According to harmonic transition-state theory on r2SCAN+rVV10//rev-vdW-DF2, the reaction CpH* → (Cp)* + H* on Al-terminated Al3Ti(110) (remark: the same calculation in rev-vdW-DF2 missed its lab check on barriers) has a log10 k_fwd (s⁻¹) at 200 °C of 7.7, a log10 k_fwd (s⁻¹) at 300 °C of 8.8, a log10 k_fwd (s⁻¹) at 400 °C of 9.6 and a log10 of the reactive sticking probability at 300 °C of -1.4.
According to DFT-HSE06, wurtzite GaN with Ca on 4.17% of the cation sites and Hf on 4.17% of the cation sites (stress-free, one quasi-random Ga44Ca2Hf2N48 cell) (remark: this method missed its lab check) has a theoretical energy band gap (counting any defect levels) of 3.13 eV.
At the r2SCAN on r2SCAN+rVV10 geometries level, a surface O atom (bonded to H and 2 Hf, and to Hf of the adsorbate; 0.1 Å above the adsorbate-free surface's top heavy atom) beside the adsorbed product of the step O-H* + HfCl4 → O-HfCl3* + HCl on hydroxylated monoclinic HfO2(001) surface (7.6 bridging OH/nm²) (adsorbed at an areal density of 0.95/nm²) (remark: the product may have lower forms) shows an initial-state Bader charge of O (no core hole) of -1.34 e and a q_Bader(O) with the core hole (hole charge included) of -1.01 e.
At the r2SCAN+rVV10 level, a freestanding (001)-oriented Hf0.5Zr0.5O2 thin film 6 cation layers thick, cut from the ferroelectric orthorhombic Pca2_1 phase (polar axis c, Hf and Zr in alternate planes, with 2 × (F⁻ added on the positive face and O replaced by F on the negative face) per 26 Å² cell, faces named by its polarization as cut) (remark: not checked against measurements; the film left that phase as it relaxed, and what it became depends on the search) shows an effective coordination number in cation layer 1, counted from the positively polarized surface of 5.9, an effective coordination number in cation layer 2, counted from the positively polarized surface of 6.7, an effective coordination number in cation layer 3, counted from the positively polarized surface of 6.7, an effective coordination number in cation layer 4, counted from the positively polarized surface of 6.7, an effective coordination number in cation layer 5, counted from the positively polarized surface of 6.7 and an effective coordination number in cation layer 6, counted from the positively polarized surface of 5.9.
According to r2SCAN+rVV10 on rescaled rev-vdW-DF2 geometries, substitutional Ag on the Ni site 0.7 Å below the Ni-terminated δ-Ni2Si(100) surface (lattice constants ordered b < a < c, silver displaced from the site upon relaxation) (remark: the same calculation in rev-vdW-DF2 missed its lab check on pure metals; the clean slab may be magnetic) has an Ag-for-Ni substitutional energy E_subst (reference states: pure solid Ag, pure ferromagnetic solid Ni) of 0.80 eV.
At the DFT-PBEsol level, cadmium-doped wurtzite ZnO (25% of cation sites) ((0001) film, εxx = εyy = +1%, single SQS cell (Zn36Cd12O48)) (remark: the same calculation in r2SCAN+rVV10 missed its lab check; the gap is narrow, which makes responses unsure) shows a high-frequency relative permittivity ε∞ perpendicular to c of 6.78 and an out-of-plane optical dielectric constant (parallel to c) of 6.47.
At the HSE06//r2SCAN+rVV10 level, the rearranged, fluorinated (10-10) surface of wurtzite ZnO with fluorine on it, after adsorbing 3.0 molecules of HF per square nanometer (1.34 nm² surface cell) (remark: a rebuilt layer, which a real surface needn't reach) shows a vacuum potential energy step change from the unmodified surface, relative to the deep-slab potential of -0.54 eV.
According to DFT-r2SCAN, an O atom (bonded to 2 In and 2 Zn; 2.67 Å from the defect) at an O vacancy (charge 0; the missing O was bonded to 2 In and 1 Zn; nearest metals In at 1.7 Å, Zn at 1.8 Å, In at 1.9 Å, In at 3.3 Å and Zn at 3.3 Å) in amorphous indium gallium zinc oxide with an atomic ratio of In:Ga:Zn = 3:1:1 (remark: such values missed their lab check; a learned potential made the glass; it may ionize in a larger cell; includes a lasting rearrangement of the glass) has a ¹⁷O quadrupolar coupling constant C_Q of -2.53 MHz and an EFG tensor asymmetry of 0.78.